First-principles data

(1 0 0) H$_4$K$_2$Pt surface (space group #139), t$_{film}$ = 14.2 Å; LDA; electron affinity (EA) 2.7 eV
Hg4Se3Te (space group P3m1), Ag substituting for Hg (site 1 of 4), 1 in 16; WC (remark: doubtful: it includes the strain energy of another functional's geometry); substitutional energy 0.7 eV